Crystal & Symmetry & Case & Method & Remark & Result \\
\hline
ordered Ga$_{0.25}$Al$_{0.75}$As & I$\bar{4}$2m, #121 & neutral As monovacancy, 32-atom cell & r2SCAN0 & - & calculated occupied-unoccupied gap 0.000 eV \\
Ni$_{9}$Ga$_{3}$BC$_{2}$ & P$\bar{3}$m1, #164 & - & DFT (PBEsol) & doubtful: the cell and its end members may not have kept one structure & excess enthalpy over a mechanical mixture of Pm$\bar{3}$m Ni$_{3}$GaC and Pm$\bar{3}$m Ni$_{3}$GaB -1.607 meV per atom \\
C54 TiSi2 & Fddd & Re substituting for Si, 1 in 24 & r2SCAN-L & - & density of states within about 0.4 eV of the Fermi energy 0.408 states/eV per atom \\
AuCu$_{14}$Zn & Amm2, #38 & neutral C interstitial, 48-atom cell & DFT-LDA & - & density of states within about 0.4 eV of the Fermi energy 0.287 states/eV per atom \\
MgCd$_{5}$Se$_{6}$ & R3, #146 & S atom occupying a Se lattice site (site 2 of 4), 1 in 12 & r2SCAN meta-GGA & - & a 7.456 Å; c-axis length 21.05 Å; average bond length at the dopant site (4 nearest neighbors) 2.559 Å; ΔV/V (per-atom volumes) -1.054 % \\
TaNbW4 & P-1 & - & DFT (PBEsol) & - & B$_{0}$ 279 GPa \\
HfFeCo$_{4}$ & F$\bar{4}$3m, #216 & Ni atom occupying a Co lattice site, 1 in 16 & r2SCAN meta-GGA & - & a 6.707 Å; average bond length at the dopant site (6 nearest neighbors) 2.395 Å; ΔV/V (per-atom volumes) -0.019 % \\
SrAl$_{2}$Ge$_{2}$O$_{8}$ & P$\bar{3}$, #147 & N atom occupying an O lattice site (2-fold site), 1 in 24 & r2SCAN meta-GGA & - & energy of substitution 5.48 eV \\
NiAu$_{4}$Cu$_{5}$ & P4/mmm, #123 & (110) facet, 6.2 Å film & HSE06 hybrid DFT & - & electron work function 4.79 eV \\
Sc$_{6}$CuAuAl$_{4}$ & I4/mmm, #139 & - & r2SCAN meta-GGA & - & Debye temperature from elastic constants 379.4 K \\
YV6Sn6 & P6/mmm & Ga substituting for Sn (6-fold site), 1 in 18 & HSE06 hybrid DFT & doubtful: it includes the strain energy of another functional's geometry & energy of substitution -0.07 eV \\
Ta$_{6}$Mo & I4/mmm, #139 & (001) facet, 11.5 Å film & r2SCAN+SOC & doubtful: it includes the strain energy of another functional's geometry & surface energy per unit area 2.82 J m⁻² \\
CaNb$_{2}$Ru$_{3}$ & P4/mmm, #123 & Ir atom occupying a Ru lattice site (14-fold site), 1 in 12 & HSE06 hybrid DFT & - & energy of substitution 0.24 eV \\
Ba2CaTeO6 & - & (110) film, about 12 Å thick, with Se for the outermost O & SCAN+rVV10 & - & CBM depth below vacuum 3.97 eV \\
Y$_{2}$CN$_{2}$O$_{2}$ & P6$_{3}$/mmc, #194 & - & RS-DDH & - & calculated max. energy gap near E$_{F}$ 6.023 eV; calculated occupied-unoccupied gap 6.023 eV \\
Pd$_{8}$Si$_{2}$S & C2/m, #12 & (110) facet, 3.8 Å film & r2SCAN meta-GGA & - & average nearest-neighbor distance ⟨d$_{NN}$⟩ 2.319 Å; film thickness (nucleus to nucleus) 3.146 Å; minimum atomic pair distance r$_{min}$ 2.276 Å \\